Simulation summary

Task: estimate the DD-RSH-CAM result for the iron interstitial (Feᵢ) in MgO (remark: a lower state may be missing; less sure for a partly filled d or f shell; the host's gap may be too wide; this method missed its lab check).
Answer: acceptor ionization energy (0/-1) 8.39 eV and (0/-1) thermodynamic transition level below the conduction band edge 0.13 eV

Q: What does r2SCAN+rVV10 give for a 4-atom Mg cluster on Si(111), with one H on each top Si atom (lowest heaped or upright form)?
A: The shortest intracluster Mg–Mg distance is 3.03 Å, the minimum distance to surface H atoms is 3.04 Å, the sum of the Bader charges of the cluster atoms is 0.19 e, the μ_spin(cluster), Hirshfeld is 0.0 μ_B and the energy to detach the cluster from the support with its shape held frozen (positive if bound) is 0.32 eV.

Task: estimate the TASK result for V_O near the interface of orthorhombic Hf₀.₅Zr₀.₅O₂ with its (100) face on amorphous SiO₂ (3.3 Å from interface 2 in a-SiO₂, coordinated by 2 Si) (remark: one site in one model; shallow levels aren't counted).
Answer: preferred charge state with E_F at the top of the valence band of orthorhombic Hf₀.₅Zr₀.₅O₂ 2 e and lowest-energy charge state with the Fermi level at the conduction-band minimum of orthorhombic Hf₀.₅Zr₀.₅O₂ 0.00 e

Q: What does PBEsol ΔSCF on HSE06 geometries give for a Si atom (bonded to 3 O at 1.62 to 1.67 Å and 1 Si at 2.35 Å; 1.4 Å from the defect's centre; 3.1 Å into the amorphous SiO2 from the interface) at an O vacancy (charge 0; 4.0 Å into the amorphous SiO2 from the interface) in a stack of SiO2 on Si3N4 (remark: atoms' shifts narrowly missed their lab check; one small model of the interface; the frozen core made Si's shifts 12% too large in test molecules)?
A: The Si 2p chemical shift relative to the same atom in the absence of the defect is -0.52 eV, the initial-state component of the Si 2p CLS vs. the same atom in the defect-free cell is -0.11 eV and the final-state relaxation contribution to the Si 2p BE shift vs. the same atom with no defect is -0.41 eV.

Q: What does LAK give for H_i in an amorphous-SiO₂ stack bounded by Mo(110) electrodes, with 1.8 more O atoms per nm² (d = 1.0 Å from the electrode's outermost plane, interface 1, 8.9×10¹³ cm^-2) (remark: one site in one model; only its sign was checked against measurements)?
A: The change in n-type Schottky barrier height, ΔSBH_n (positive with rising EWF) is 0.03 eV.

Q: What does LAK on r2SCAN geometries give for an O atom (bonded to 1 In, 1 Ga and 1 Zn; 2.76 Å from the defect) at an O vacancy (charge 0; the missing O was bonded to 2 In, 1 Ga and 1 Zn; nearest metals Ga at 1.4 Å, Zn at 1.6 Å, In at 2.5 Å, In at 2.9 Å and Ga at 3.1 Å) in a-InGaZnO₄ at a low density of 5.53 g/cm³ (remark: such values missed their lab check; a learned potential made the glass)?
A: The ¹⁷O C_Q is 5.27 MHz.

Task: estimate the r2SCAN-D4//ωB97X-D3(BJ) result for the gas-phase reaction e + GeBrI₃ → GeBrI₂ + I⁺ + 2e (remark: not checked against measurements).
Answer: thermochemical threshold at 0 K 12.59 eV

Task: estimate the HSE06 (relaxed in HSE06) result for oxygen vacancy in amorphous In–Ga–Zn–O (In:Ga:Zn = 10:1:1) (model 2 (177 atoms/cell)) (remark: a learned potential made the glass; not checked against measurements; the RPA puts such levels lower in energy).
Answer: E_CBM − ε(+2/0), each charge state in its own ground-state site -0.65 eV

Task: estimate the transition-state theory on r2SCAN+rVV10 (no better than guessing on published processes) result for the initial uptake of (cyclopentadienyl)tris(dimethylamido)hafnium after the inhibitor 1-hexyne (100 Pa; a layer with a one-molecule gap in each cell wherever it stays) on bare Cu(111) versus amorphous SiO2 with 4.1 OH per nm² (precursor at 10 Pa) (remark: this method missed its lab check on sticking probabilities; first steps on ideal surfaces, not a film's selectivity; one patch of a glass that a learned potential made; the slab has a lower form; this approach missed its lab check on selectivity; uptake on Cu(111) is rough).
Answer: base-10 logarithm of the uptake rate on Cu(111) relative to SiO₂ at 250 °C -32.0 and base-10 logarithm of the uptake rate on Cu(111) relative to SiO₂ at 350 °C -27.9

Q: What does PW6B95-D3(BJ)//ωB97X-D3(BJ) give for the reactant complex of the gas-phase ligand exchange Ni(acac)2 + AlCl3 → Ni(acac)Cl + Al(acac)Cl2 (triplet; acac: acetylacetonate) (remark: not checked against measurements; a ground state's spin is unsure)?
A: The enthalpy change from the free reactants at 298 K is -170.7 kJ mol⁻¹.

Task: estimate the DFT (PBEsol) result for monoclinic Hf₀.₂₅Zr₀.₇₅O₂ (P21/c) alloyed with Ce at 3.12% of the metal sites (fully relaxed, single Zr₂₄Hf₇CeO₆₄ SQS) (remark: not checked against measurements).
Answer: mean high-frequency relative permittivity 5.30

Task: estimate the PBE0-D3(BJ)//ωB97X-D3(BJ) result for the gas-phase dissociative ionization e⁻ + AlMe3(NH3) → AlMe2(NH3)⁺ + CH3 + 2 e⁻ (remark: not checked against measurements).
Answer: thermochemical threshold at 0 K 8.46 eV

Task: estimate the r2SCAN+rVV10//rev-vdW-DF2 result for the reaction CHCHCHCCHO* → CHCHCHCCO* + H* on Cu(111) (remark: the same calculation in rev-vdW-DF2 missed its lab check).
Answer: intrinsic activation energy of the surface step, from the adsorbed reactant 0.97 eV

Task: estimate the B2GP-PLYP-D3(BJ)//ωB97X-D3(BJ) result for gaseous CrOBr2 (name: dibromooxochromium) (remark: not checked against measurements).
Answer: vertical detachment energy of the anion 4.10 eV

Q: What does PBEsol on rescaled r2SCAN geometries give for a freestanding 0.81-nm-diameter nanowire oriented along the [111] direction of AlRh [Pm3̄m, #221] (wire stoichiometry Al₁₀Rh₁₀, 20 atoms in the 1D unit cell) (remark: not checked against measurements)?
A: The energy per atom relative to the bulk crystal at 0 K is 1.011 eV atom⁻¹ and the energy relative to bulk, normalised to the nominal surface area (T = 0 K) is 2.49 J m⁻².

Task: estimate the r2SCAN on r2SCAN+rVV10 geometries result for a surface Mo atom (bonded to 10 Mo, and to O and Mo of the adsorbate; level with the adsorbate-free surface's top heavy atom) beside reacted MoOCl4 (split into ClMoO (on Mo) and 3 × Cl (on Mo)) on adsorbate-free Mo (110) facet (0.89 nm⁻² coverage) (remark: other products may be lower).
Answer: net Bader charge of the molybdenum atom in the ground state 0.25 e and net Bader charge of the core-ionized molybdenum atom, core-hole charge included -0.22 e